First-principles data

crystal & space group & case & functional & remark & theoretical energy separation between the highest filled and lowest empty states [eV] \\
\hline
In3Ga4AlN8 (indium gallium aluminum nitride) & R3m & Ge on the In site (site 2 of 3), 1 out of 9 & HSE06 & - & 0.000 \\
Sn2Si3 (tin silicide) & I-4m2 & B on the Si site (site 1 of 3), with 16.7% boron & HSE06 & - & 0.000 \\
Al4Ga4NP7 & P1 & Cd on the Ga site (site 1 of 4), 1 out of 8 & r²SCAN & doubtful: the moment doesn't fit the electron count, so bands are partly filled on this k-mesh & 0.000 \\
Cd7Se5Te2 & I-4m2 & - & LDA & - & 0.174 \\
Cd2SSe & P-1 & As substituting for Se (site 2 of 2), 1 in 9 & WC & - & 0.000 \\
CdHg4Te5 (cadmium mercury telluride) & Cm & In on the Hg site (site 2 of 2), 1 out of 12 & r2SCAN+rVV10+SOC & - & 0.000 \\
MoW2Se2Te4 & P3m1 & neutral missing W atom (next to 6 Te), 36 atoms/cell & rev-vdW-DF2 & - & 0.000 \\
Cu2Li2TeO6 & C2/m & neutral missing Cu atom, 33 atoms/cell & HSE06 & doubtful: the step to a band edge, which was taken from another method's bands, may not hold here & 0.000 \\
Pb2FeTaO6 & Amm2 & neutral O vacancy (next to 1 Fe and 1 Ta), 30-atom cell & r²SCAN & not the ground state; doubtful: the moment doesn't fit the electron count, so bands are partly filled on this k-mesh & 0.000 \\
In6PAs3Sb2 & P-4m2 & Cd substituting for In (next to 4 As), 1 in 12 & HSE06 & - & 0.000 \\
Nb2Sb12Te21 & P1 & close dopant pair & rVV10 & - & 0.049 \\
AgH2SO5 & P-1 & neutral missing Ag atom (site 2 of 2), 36 atoms/cell & r2SCAN+D3(BJ)-ATM & - & 0.306 \\
AlGa7P6As2 & Cmm2 & Sn on the As site, 1 out of 4 & HSE06 & - & 0.000 \\
gamma-InSe & - & Ir on the Se site (site 1 of 2), with 25% iridium & rVV10 & - & 0.000 \\
rhombohedral graphite (C) & R-3m & - & HSE06 & - & 0.033 \\
Al7As4Sb3 & Imm2 & neutral Al-on-Sb antisite (site 2 of 2), 28-atom cell & PBEsol+D3(BJ) & - & 0.000 \\